DFT results

With r²SCAN, we obtain for Er2CuB4O10 in P21/c a single-axis rms displacement u_rms (Er, 0 K) of 0.029 Å, a single-axis rms displacement u_rms (Cu, 0 K) of 0.039 Å, a single-axis rms displacement u_rms (B, 0 K) of 0.048 Å and a single-axis rms displacement u_rms (O, 0 K) of 0.049 Å.